Relaxed structures from a DFT study of Zn on Hf's site near the interface of amorphous HfO2 on amorphous InGaZn4O7

They can include metastable forms and reference structures, such as a clean host or a free molecule. Learned potentials proposed many of the starting structures, and made any amorphous part.

A periodic cell (Ga11Hf39In11O157Zn45), relaxed in r2SCAN:
263
Lattice="11 0 0 0 11 0 0 0 26.5684" pbc="T T T"
O 5.591 7.684 0.505
O 3.029 6.784 0.602
O 0.048 7.224 0.579
In 1.323 2.635 0.827
O 9.511 9.493 0.831
O 5.625 9.105 0.879
Zn 10.942 10.845 0.932
Zn 7.313 6.747 1.064
O 1.79 10.008 1.111
Zn 6.122 1.781 1.208
Zn 3.34 0.263 1.421
O 1.475 4.611 1.416
O 6.057 5.248 1.357
In 7.633 10.335 1.529
Zn 2.614 8.41 1.63
Zn 4.466 6.237 1.927
O 5.188 0.212 1.985
O 10.83 1.576 2.007
O 7.837 1.327 2.213
Zn 10.05 7.945 2.174
O 2.591 1.86 2.365
O 8.388 7.07 2.598
O 8.841 4.038 2.714
Ga 9.254 2.276 2.788
O 5.479 2.851 2.822
Zn 6.86 4.178 2.764
O 3.998 7.881 2.94
Zn 5.21 9.356 3.072
Zn 1.375 5.255 3.179
O 7.08 9.683 3.418
O 3.418 5.464 3.536
In 3.606 3.353 3.599
O 0.021 6.527 3.65
Zn 0.997 1.782 3.67
Zn 5.227 1.006 3.787
O 10.184 9.164 3.893
In 8.946 5.69 4.097
O 1.574 3.572 4.3
O 4.106 10.506 4.324
O 9.916 1.836 4.524
O 6.994 4.87 4.627
O 2.07 8.388 4.584
Ga 3.479 7.021 4.665
Zn 8.17 8.805 4.652
Zn 10.093 10.925 4.716
Ga 0.301 7.958 4.784
O 1.23 0.304 5.081
O 4.633 2.32 5.198
Ga 2.671 10.023 5.24
Zn 6.179 3.415 5.541
O 8.227 7.181 5.658
O 4.986 7.424 5.654
Zn 0.984 4.678 5.848
O 9.985 4.956 5.838
Zn 9.491 3.065 6.073
Zn 6.455 6.188 6.07
O 8.822 10.337 6.088
O 2.349 6.091 6.195
O 5.954 10.855 6.474
Ga 1.128 1.351 6.639
O 0.027 7.927 6.593
Zn 4.602 1.194 6.746
O 7.689 2.426 6.693
Zn 5.319 9.039 6.658
Ga 7.617 0.502 6.91
O 0.439 3.015 6.888
O 5.344 4.64 6.949
O 3.177 9.404 6.952
In 9.429 6.549 7.328
O 2.779 1.069 7.411
Zn 10.156 9.571 7.414
Zn 3.639 5.311 7.49
Zn 1.937 7.7 7.554
O 10.993 0.34 7.689
O 7.669 5.485 8.019
O 6.31 8.313 8.298
In 6.56 3.652 8.422
O 5.185 2.036 8.476
Ga 2.606 10.444 8.505
O 7.717 0.286 8.737
Zn 0.621 3.885 8.693
O 10.707 5.593 8.726
O 3.404 6.911 8.84
O 9.344 8.378 8.764
O 1.338 9.122 8.85
O 2.583 4.15 8.872
Zn 3.292 2.354 9.193
Ga 0.203 0.928 9.437
Zn 4.611 8.351 9.381
Zn 5.725 0.545 9.556
In 6.73 6.46 9.591
O 4.163 10.245 9.594
O 2.004 0.787 9.847
O 10.66 2.61 9.803
In 7.656 9.351 9.781
O 5.324 4.913 10.042
In 10.88 8.935 10.349
Zn 8.24 1.354 10.419
O 7.343 3.123 10.411
In 3.271 5.514 10.446
O 10.079 10.89 10.398
Ga 10.271 5.907 10.459
O 6.028 8.009 10.82
O 8.421 6.125 10.884
O 4.044 2.114 11.035
O 6.852 -0.001 11.065
O 0.5 7.112 11.116
Zn 5.55 3.361 11.36
O 8.893 8.889 11.506
In 3.328 10.995 11.528
Zn 8.4 4.266 11.632
O 10.402 4.545 11.719
Zn 10.761 2.625 11.765
O 1.586 9.804 11.937
O 2.271 4.609 12.079
O 3.703 6.896 12.089
Zn 2.062 7.965 12.175
O 9.062 1.61 12.286
Zn 9.392 10.645 12.251
Zn 2.723 2.68 12.391
Zn 8.306 7.38 12.542
Ga 5.168 7.951 12.536
O 4.701 9.736 12.593
Zn 6.367 10.793 12.924
O 1.007 1.834 12.979
Zn 0.544 5.468 13.056
O 5.135 4.022 13.168
O 6.541 7.032 13.4
O 3.716 0.946 13.457
O 8.181 4.114 13.565
Zn 3.47 5.133 13.616
Zn 1.061 10.872 13.686
O 6.541 1.626 13.777
O 1.401 7.122 13.787
Ga 8.272 2.284 13.867
O 9.571 6.659 13.859
O 10.219 9.981 13.865
Zn 6.479 5.088 13.973
Zn 10.752 8.13 14.316
O 7.157 9.606 14.265
O 2.95 3.217 14.389
O 10.944 4.279 14.638
Zn 4.089 10.266 14.6
Hf 4.806 2.245 14.67
O 4.518 8.205 14.738
O 2.198 9.737 14.895
Hf 1.14 2.7 14.993
O 9.341 1.541 15.169
Hf 9.293 5.263 15.337
Hf 8.746 10.343 15.34
Hf 2.587 7.718 15.425
O 3.118 5.758 15.456
Hf 6.509 7.843 15.503
O 0.99 0.859 15.606
O 7.277 5.891 15.599
O 4.777 0.693 16.011
O 5.12 3.761 16.047
O 8.492 8.341 16.04
O 8.234 3.76 16.247
O 0.645 7.992 16.153
O 7.546 0.49 16.509
O 10.223 10.032 16.629
O 1.867 3.301 16.821
Hf 1.299 10.273 16.857
O 5.415 6.563 17.018
O 5.901 9.109 16.982
Hf 3.424 4.621 17.128
O 9.842 6.033 17.117
Hf 8.767 2.054 17.228
O 2.898 8.753 17.208
Hf 6.639 4.712 17.386
Hf 10.059 8.043 17.422
Hf 5.875 0.075 17.638
O 1.966 0.668 18.09
O 10.299 3.526 18.087
Hf 4.5 7.924 18.176
O 10.204 1.049 18.303
O 7.285 2.848 18.343
O 3.02 6.212 18.335
Hf 0.949 2.289 18.53
O 4.932 4.261 18.518
O 0.266 9.383 18.669
O 7.732 5.774 18.757
O 8.68 8.639 18.825
O 4.737 9.883 18.922
O 7.557 0.277 18.974
O 5.119 1.486 19.193
O 2.363 3.786 19.242
Hf 9.609 5.091 19.206
O 0.342 6.826 19.369
Hf 9.415 10.554 19.55
O 5.705 7.473 19.811
Hf 4.236 3.221 20.108
Hf 1.904 5.662 20.096
Hf 7.258 1.95 20.305
Hf 7.733 7.701 20.321
O 8.685 3.608 20.399
Hf 1.093 8.742 20.367
O 0.677 1.985 20.542
O 2.413 10.288 20.544
Hf 4.35 10.963 20.501
O 2.804 7.564 20.615
O 10.986 4.66 20.775
O 9.026 1.074 20.855
O 9.029 6.385 20.986
O 10.97 10.356 21.079
O 3.361 1.645 21.193
O 5.938 3.341 21.154
O 3.657 5.015 21.199
O 8.637 9.376 21.193
O 6.201 0.423 21.366
Hf 10.053 2.712 21.578
Hf 4.758 7.377 21.623
Hf 1.613 0.669 21.863
O 4.617 9.444 21.889
O 0.053 7.981 22.099
O 6.743 8.146 22.195
O 1.46 5.946 22.347
O 5.981 5.906 22.462
Hf 10.307 5.892 22.483
O 7.902 2.489 22.698
Hf 9.895 9.822 22.809
Hf 6.318 10.142 22.868
O 10.877 1.159 22.965
O 1.842 3.296 23.011
Hf 6.606 4.054 22.998
O 1.676 9.743 23.057
O 10.368 3.923 23.221
Hf 3.055 4.747 23.167
O 3.657 7.138 23.296
O 8.354 5.447 23.548
Hf 1.672 7.737 23.48
O 8.204 10.753 23.551
O 4.688 3.529 23.663
O 2.39 0.982 23.846
O 8.95 8.166 23.76
Hf 7.17 7.082 24.007
O 5.639 0.664 24.098
Hf 0.599 2.504 24.471
O 5.697 8.704 24.548
Hf 7.823 1.459 24.636
O 0.132 6.754 24.559
O 10.839 9.655 24.799
Hf 4.036 1.937 24.869
Zn 9.184 4.111 24.928
O 2.667 5.724 24.936
O 7.209 3.48 24.991
O 9.572 2.083 25.123
O 5.673 5.938 25.058
Hf 1.852 10.451 25.095
O 2.524 8.518 25.217
Hf 4.199 7.264 25.427
O 2.403 2.94 25.61
Hf 9.874 8.108 25.674
O 0.041 4.145 25.791
Zn 5.512 10.315 25.816
O 8.134 7.129 25.925
O 3.667 0.13 25.962
O 0.781 0.952 26.046
Zn 5.879 4.338 26.195
O 7.159 0.368 26.295
O 5.054 2.609 26.425
Hf 1.203 5.758 26.353

A periodic cell (Ga11Hf39In11O157Zn45), relaxed in r2SCAN:
263
Lattice="11 0 0 0 11 0 0 0 26.5684" pbc="T T T"
O 4.541 8.698 0.19
O 7.588 8.768 0.198
O 2.97 6.623 0.575
O 10.892 7.244 0.553
In 1.526 2.636 0.827
Zn 7.473 6.821 0.987
Zn 6.111 1.75 1.101
O 9.787 9.602 1.146
Zn 0.128 10.923 1.07
O 1.896 10.071 1.188
O 1.354 4.607 1.364
O 6.123 5.442 1.392
Zn 2.925 8.497 1.418
Zn 3.549 0.175 1.466
O 8.006 1.277 1.768
In 7.841 10.19 1.765
Zn 4.41 6.163 1.879
O 5.496 10.98 1.875
O 10.979 1.671 2.046
O 2.769 1.848 2.349
Zn 10.183 7.948 2.277
O 8.459 7.103 2.63
Ga 9.293 2.255 2.659
O 8.835 4.006 2.677
Zn 6.872 4.229 2.718
O 5.635 2.743 2.8
O 4.136 7.825 2.908
Zn 1.436 5.192 3.141
Zn 5.321 9.236 3.276
O 3.479 5.401 3.511
Zn 1.124 1.756 3.65
In 3.741 3.293 3.626
Zn 5.423 0.909 3.738
O 0.107 6.495 3.669
O 7.125 9.76 3.662
O 10.241 9.122 4.042
In 8.986 5.672 4.073
O 4.085 10.545 4.147
O 1.677 3.525 4.3
O 9.801 1.778 4.45
O 7.024 4.855 4.603
Ga 3.542 6.976 4.641
O 2.164 8.359 4.593
Zn 10.149 10.921 4.75
Ga 0.405 7.901 4.831
Zn 8.269 8.809 4.83
O 1.29 0.314 5.069
O 4.775 2.241 5.166
Ga 2.74 10.021 5.196
Zn 6.288 3.376 5.545
O 5.052 7.438 5.609
O 8.262 7.125 5.702
Zn 1.028 4.649 5.815
O 10.023 4.917 5.804
Zn 9.521 3.024 6.004
Zn 6.485 6.16 6.052
O 2.417 6.051 6.16
O 8.897 10.323 6.165
O 5.995 10.825 6.433
Ga 1.189 1.342 6.642
O 0.108 7.859 6.636
O 7.734 2.397 6.707
Zn 5.362 9.008 6.705
Zn 4.665 1.182 6.755
Ga 7.649 0.474 6.931
O 0.465 2.991 6.858
O 5.389 4.611 6.929
O 3.243 9.433 6.919
In 9.472 6.497 7.34
O 2.839 1.082 7.415
Zn 3.679 5.269 7.481
Zn 10.257 9.527 7.452
Zn 1.991 7.673 7.566
O 0.067 0.319 7.691
O 7.709 5.443 8.044
O 6.346 8.29 8.309
In 6.597 3.628 8.428
O 5.227 2.013 8.487
Ga 2.649 10.441 8.493
Zn 0.651 3.852 8.675
O 10.739 5.553 8.73
O 7.717 0.263 8.756
O 3.445 6.895 8.821
O 9.392 8.351 8.782
O 1.379 9.119 8.836
O 2.616 4.131 8.857
Zn 3.329 2.34 9.199
Ga 0.237 0.91 9.444
Zn 4.646 8.334 9.407
Zn 5.75 0.53 9.599
In 6.761 6.438 9.596
O 4.193 10.227 9.595
O 2.04 0.77 9.847
O 10.698 2.593 9.803
In 7.702 9.331 9.794
O 5.345 4.893 10.035
Zn 8.266 1.329 10.441
O 7.366 3.098 10.42
In 3.291 5.501 10.438
In 10.929 8.931 10.369
O 10.101 10.881 10.404
Ga 10.299 5.892 10.459
O 6.064 7.989 10.826
O 8.451 6.114 10.886
O 4.071 2.089 11.04
O 0.548 7.088 11.087
O 6.889 10.973 11.096
Zn 5.573 3.345 11.363
O 8.934 8.876 11.517
In 3.337 10.974 11.536
Zn 8.424 4.253 11.627
O 10.424 4.53 11.72
Zn 10.778 2.61 11.769
O 1.587 9.781 11.923
O 2.291 4.588 12.063
O 3.726 6.889 12.072
Zn 2.083 7.947 12.174
O 9.085 1.594 12.304
Zn 9.409 10.627 12.279
Zn 2.739 2.658 12.39
Zn 8.316 7.374 12.542
Ga 5.186 7.943 12.542
O 4.721 9.725 12.581
O 1.023 1.8 12.974
Zn 6.385 10.774 12.955
Zn 0.564 5.45 13.06
O 5.143 4.007 13.161
O 6.558 7.039 13.408
O 3.732 0.921 13.469
O 8.176 4.097 13.55
Zn 3.48 5.105 13.607
Zn 1.051 10.854 13.699
O 6.546 1.611 13.795
O 1.408 7.11 13.775
Ga 8.275 2.266 13.878
O 9.575 6.652 13.852
O 10.218 9.961 13.902
Zn 6.474 5.094 13.955
Zn 10.758 8.108 14.347
O 7.173 9.607 14.314
O 2.953 3.193 14.378
O 10.941 4.253 14.62
Zn 4.089 10.254 14.613
Hf 4.809 2.229 14.684
O 4.534 8.219 14.741
O 2.187 9.718 14.876
Hf 1.141 2.679 14.992
O 9.329 1.519 15.192
Hf 9.271 5.237 15.294
O 3.118 5.744 15.425
Hf 2.599 7.705 15.414
Hf 8.769 10.294 15.421
Hf 6.52 7.849 15.539
O 0.993 0.848 15.628
O 7.254 5.888 15.587
O 4.786 0.694 16.04
O 5.109 3.771 16.035
O 8.491 8.322 16.111
O 8.185 3.745 16.206
O 0.666 7.914 16.158
O 7.58 0.436 16.608
O 10.285 9.963 16.677
O 1.867 3.281 16.806
Hf 1.333 10.253 16.879
O 5.387 6.58 17.008
Hf 3.387 4.636 17.121
O 9.779 5.996 17.065
O 5.902 9.104 17.052
Hf 8.765 2.075 17.22
O 2.917 8.784 17.168
Hf 6.599 4.711 17.344
Hf 10.153 7.975 17.501
Hf 5.856 0.072 17.696
O 10.285 3.487 18.017
O 1.959 0.656 18.128
Hf 4.47 7.942 18.188
O 10.157 1.01 18.327
O 7.26 2.857 18.319
O 2.968 6.241 18.299
Hf 0.925 2.274 18.526
O 4.897 4.284 18.489
O 7.692 5.844 18.724
O 0.429 9.304 18.7
O 8.772 8.675 18.892
O 4.682 9.921 18.988
O 7.459 0.263 19.092
Hf 9.61 5.106 19.128
O 2.319 3.821 19.196
O 0.201 6.674 19.15
O 5.123 1.519 19.252
Hf 9.344 10.606 19.624
O 5.579 7.359 19.806
Hf 1.815 5.701 20.046
Hf 4.177 3.269 20.09
Hf 7.652 7.578 20.159
Hf 7.216 2.014 20.32
O 8.678 3.644 20.337
O 0.646 2.01 20.528
Hf 1.125 8.918 20.483
Hf 4.4 0.032 20.609
O 2.716 7.585 20.592
O 10.961 4.661 20.737
O 9.047 6.407 20.843
O 2.44 10.379 20.801
O 8.987 1.165 20.863
O 5.912 3.488 21.084
O 10.86 10.417 21.106
O 3.353 1.742 21.197
O 3.515 4.975 21.23
O 8.388 9.483 21.286
Hf 10.044 2.801 21.546
O 6.18 0.568 21.556
Hf 4.667 7.388 21.677
O 4.859 9.414 21.77
Hf 1.603 0.858 21.994
O 6.784 7.809 22.033
O 10.941 8.001 22.062
O 1.376 5.949 22.321
Hf 10.191 5.926 22.441
O 7.868 2.62 22.603
Hf 6.773 9.872 22.558
O 5.558 5.918 22.816
O 1.636 3.113 22.908
Hf 6.462 4.141 22.94
Hf 10.004 9.878 22.982
O 10.793 1.223 23.056
Hf 2.835 4.603 23.146
O 10.227 4.005 23.23
O 8.169 5.529 23.217
O 1.293 9.813 23.163
O 3.521 7.579 23.332
Hf 1.484 7.722 23.529
O 4.551 3.497 23.626
O 8.297 10.907 23.551
O 2.616 0.845 23.807
O 8.749 8.339 23.898
Hf 7.094 7.057 24.086
O 6.006 8.844 24.244
O 5.827 0.947 24.437
Hf 7.896 1.689 24.39
O 10.915 6.802 24.499
Hf 0.337 2.659 24.57
O 2.453 5.842 24.753
O 7.123 3.666 24.908
Hf 3.962 2.003 25.01
O 10.646 9.75 25.002
Zn 9.002 4.612 25.106
Hf 1.806 10.518 25.181
O 9.465 2.246 25.301
O 2.144 8.51 25.326
O 5.624 6.26 25.38
Hf 3.954 7.372 25.417
O 2.289 3.119 25.465
O 6.535 0.604 25.724
O 10.893 4.316 25.751
O 8.357 6.45 25.78
Hf 9.587 8.255 25.863
O 0.755 1.076 26.043
Zn 5.956 9.7 26.012
O 3.518 0.345 26.071
Zn 5.851 4.495 26.21
Hf 1.071 5.845 26.323
O 4.946 2.833 26.555

A periodic cell (Ga11Hf39In11O157Zn45, charge -2), relaxed in r2SCAN:
263
Lattice="11 0 0 0 11 0 0 0 26.5684" pbc="T T T"
O 7.777 8.62 0.168
O 4.733 8.748 0.375
O 3.041 6.699 0.57
O 10.942 7.23 0.59
In 1.678 2.673 0.725
Zn 7.558 6.842 0.981
O 9.903 9.684 1.05
Zn 0.272 10.977 1.107
Zn 5.988 1.744 1.213
O 6.184 5.538 1.344
O 1.547 4.624 1.384
Zn 2.866 8.477 1.411
In 7.95 10.425 1.36
O 1.913 10.065 1.608
Zn 4.426 6.111 1.892
O 5.312 0.084 1.992
O 0.024 1.763 1.98
Zn 3.392 0.118 2.233
Zn 10.237 8.058 2.22
Zn 5.483 9.096 2.241
O 7.952 1.292 2.297
O 2.713 1.948 2.394
O 5.543 3.117 2.52
O 8.942 4.072 2.635
Ga 9.377 2.309 2.712
Zn 6.976 4.311 2.667
O 8.548 7.126 2.708
O 4.214 7.83 2.898
Zn 1.573 5.147 3.199
O 7.081 9.674 3.287
O 3.559 5.409 3.588
Zn 1.079 1.859 3.679
In 3.861 3.223 3.664
O 0.196 6.405 3.722
Zn 5.797 0.209 4.022
O 10.29 9.083 3.983
In 9.132 5.621 4.087
O 3.909 10.689 4.161
Zn 8.204 8.51 4.273
O 1.81 3.52 4.429
O 10.017 1.85 4.478
O 7.154 4.843 4.604
Ga 3.681 7.046 4.571
O 2.208 8.298 4.63
Zn 10.152 10.903 4.674
Ga 0.435 7.862 4.821
O 5.083 2.077 4.986
O 1.237 0.266 5.084
Ga 2.697 9.988 5.224
Zn 6.421 3.33 5.449
O 8.314 7.152 5.637
O 5.081 7.348 5.721
Zn 1.079 4.642 5.894
O 10.074 4.904 5.877
Zn 9.596 3.004 6.066
Zn 6.568 6.109 6.052
O 8.947 10.428 6.11
O 6.061 10.806 6.206
O 2.382 6.044 6.3
Zn 4.682 1.2 6.635
Ga 1.198 1.303 6.632
O 0.111 7.896 6.627
O 7.8 2.401 6.732
Zn 5.422 8.989 6.67
Ga 7.676 0.48 6.89
O 0.485 2.945 6.927
O 5.399 4.503 6.869
O 3.291 9.425 6.929
In 9.488 6.528 7.312
Zn 10.176 9.539 7.348
O 2.882 1.08 7.376
Zn 3.742 5.266 7.457
Zn 2.025 7.628 7.568
O 0.184 0.221 7.741
O 7.668 5.495 7.979
O 6.357 8.337 8.32
O 5.251 1.965 8.415
In 6.609 3.606 8.385
Ga 2.665 10.426 8.476
O 7.68 0.237 8.716
Zn 0.676 3.864 8.703
O 10.708 5.543 8.74
O 3.535 6.857 8.847
O 9.402 8.375 8.758
O 2.638 4.113 8.88
O 1.512 9.025 8.912
Zn 3.366 2.32 9.151
Zn 4.644 8.347 9.41
Ga 0.262 0.91 9.454
Zn 5.756 0.529 9.59
In 6.741 6.44 9.577
O 4.213 10.236 9.598
O 2.067 0.762 9.832
O 10.7 2.584 9.811
In 7.703 9.328 9.791
O 5.374 4.864 10.028
In 10.939 8.93 10.31
Zn 8.285 1.314 10.424
O 7.383 3.08 10.385
In 3.322 5.479 10.445
O 10.102 10.885 10.399
Ga 10.281 5.893 10.465
O 6.061 7.978 10.834
O 8.428 6.105 10.874
O 4.091 2.089 11.014
O 0.507 7.099 11.107
O 6.904 10.977 11.09
Zn 5.589 3.332 11.361
O 8.936 8.867 11.503
In 3.341 10.97 11.523
Zn 8.406 4.244 11.62
O 10.408 4.531 11.725
Zn 10.758 2.609 11.776
O 1.588 9.788 11.931
O 2.288 4.583 12.064
O 3.715 6.888 12.083
Zn 2.061 7.942 12.171
O 9.074 1.583 12.316
Zn 9.416 10.612 12.277
Zn 2.74 2.65 12.376
Zn 8.308 7.375 12.54
Ga 5.176 7.941 12.554
O 4.73 9.732 12.583
O 1.015 1.801 12.962
Zn 6.393 10.783 12.954
Zn 0.539 5.455 13.072
O 5.128 4.01 13.158
O 3.717 0.932 13.446
O 6.555 7.037 13.412
O 8.153 4.093 13.539
Zn 3.452 5.101 13.626
Zn 1.05 10.847 13.698
O 6.53 1.62 13.795
O 1.396 7.108 13.782
Ga 8.267 2.266 13.895
O 9.555 6.651 13.869
O 10.208 9.953 13.909
Zn 6.463 5.096 13.959
O 7.182 9.602 14.304
O 2.925 3.19 14.374
Zn 10.747 8.1 14.371
O 10.909 4.25 14.62
Zn 4.075 10.258 14.601
Hf 4.787 2.244 14.686
O 4.528 8.213 14.73
O 2.183 9.708 14.877
Hf 1.113 2.673 14.989
O 9.334 1.526 15.205
Hf 9.25 5.239 15.325
O 3.089 5.746 15.446
Hf 2.589 7.712 15.432
Hf 8.764 10.298 15.43
O 0.997 0.833 15.607
O 7.234 5.892 15.596
Hf 6.508 7.858 15.555
O 4.748 0.69 16.019
O 5.052 3.764 16.044
O 8.471 8.338 16.142
O 8.155 3.733 16.196
O 0.656 7.907 16.177
O 7.528 0.46 16.551
O 10.283 9.962 16.684
O 1.802 3.304 16.802
Hf 1.329 10.262 16.901
O 5.364 6.597 17.019
O 5.883 9.117 17.05
O 9.774 6.012 17.075
Hf 8.708 2.071 17.247
Hf 3.331 4.656 17.165
O 2.923 8.795 17.172
Hf 6.571 4.72 17.367
Hf 10.145 7.984 17.54
Hf 5.821 0.093 17.686
O 1.914 0.699 18.121
O 10.207 3.509 18.071
Hf 4.461 7.937 18.221
O 10.132 1.013 18.304
O 7.223 2.892 18.332
O 2.955 6.27 18.346
Hf 0.86 2.311 18.536
O 4.851 4.304 18.5
O 7.66 5.806 18.695
O 0.454 9.29 18.702
O 8.771 8.711 18.941
O 7.469 0.333 19.015
O 4.663 9.929 18.976
O 5.069 1.534 19.206
O 2.256 3.859 19.19
Hf 9.533 5.139 19.187
O 0.157 6.684 19.203
Hf 9.306 10.647 19.639
O 5.596 7.45 19.867
Hf 4.132 3.3 20.117
Hf 1.76 5.689 20.149
Hf 7.169 2.038 20.329
Hf 7.63 7.767 20.333
O 8.614 3.683 20.41
O 0.526 2.046 20.518
Hf 1.086 8.901 20.522
Hf 4.332 0.053 20.57
O 2.676 7.574 20.658
O 2.368 10.403 20.705
O 10.872 4.706 20.83
O 8.944 1.197 20.866
O 8.963 6.474 20.882
O 3.273 1.757 21.14
O 5.873 3.496 21.078
O 10.806 10.412 21.105
O 3.418 4.903 21.293
O 8.3 9.565 21.325
O 6.155 0.549 21.41
Hf 9.947 2.824 21.645
Hf 4.643 7.444 21.745
O 4.731 9.504 21.838
Hf 1.512 0.867 21.914
O 10.897 7.979 22.101
O 6.695 7.978 22.181
O 1.353 5.935 22.383
Hf 10.117 5.959 22.504
O 7.806 2.577 22.677
O 1.455 3.1 22.837
O 5.552 5.945 22.777
Hf 6.556 10.069 22.75
Hf 6.468 4.135 22.954
Hf 9.917 9.9 22.985
O 10.745 1.154 23.07
O 1.343 9.759 23.065
O 8.094 5.566 23.195
O 10.135 4.04 23.337
Hf 2.749 4.502 23.259
O 3.511 7.637 23.377
O 4.521 3.485 23.553
Hf 1.478 7.695 23.568
O 8.257 10.921 23.631
O 2.557 0.882 23.677
O 8.731 8.313 23.911
O 5.707 0.735 24.051
Hf 7.065 7.078 24.148
O 5.798 8.822 24.427
O 10.914 6.773 24.545
Hf 7.684 1.596 24.629
Hf 0.306 2.616 24.576
Hf 4.109 1.817 24.798
O 2.474 5.883 24.776
O 7.046 3.65 24.928
O 10.681 9.701 24.916
Hf 1.811 10.527 25.009
Zn 9.009 4.493 25.156
O 9.394 2.262 25.285
O 2.342 3.083 25.279
O 5.567 6.214 25.367
Hf 4.081 7.534 25.427
O 2.181 8.556 25.371
O 0.005 4.246 25.833
O 8.406 6.33 25.752
Hf 9.627 8.199 25.835
O 3.591 0.115 25.858
Zn 5.492 10.275 25.879
O 0.839 1.048 26.019
O 7.018 0.529 26.34
Zn 5.775 4.446 26.263
O 4.924 2.707 26.387
Hf 1.139 5.839 26.359
